DFT results

r2SCAN meta-GGA run on orthorhombic ZnPd5 in Cmmm finished: formation energy = -0.2 eV per atom
r2SCAN+D3(BJ) run on SbAsTe3 in Cm finished: atomic volume = 31 Å^3/atom
SevenNet-0 (machine-learned potential) run on tetragonal Al2LiKSi2 in P4mm finished: Voigt–Reuss–Hill shear modulus = 8.53 GPa, VRH Young's modulus = 22.48 GPa, single-crystal elastic constant C11 = 49.10 GPa, single-crystal elastic constant C12 = 14.45 GPa, single-crystal elastic constant C13 = 10.28 GPa, single-crystal elastic constant C33 = 26.37 GPa
PBEsol on HSE06 bands+SOC run on hexagonal MoWS4 in P-6m2 finished: isotropically averaged electron mobility μe at 300 K = 207.3 cm2/V·s, 300 K electron mobility parallel to the basal plane = 309.2 cm2/V·s, electron mobility parallel to c at 300 K = 3.473 cm2/V·s, electron mobility μn (avg. in strained plane, T = 300 K) = 309.2 cm2/V·s, 300 K electron mobility, perpendicular to the plane of strain = 3.473 cm2/V·s, μh (300 K, directional average) = 602.9 cm2/V·s